When trigonal CoTi (P-3m1, no. 164) (lattice parameters set to CoAl values) is calculated with GGA-PBEsol, the net moment is 0.67 μB/atom.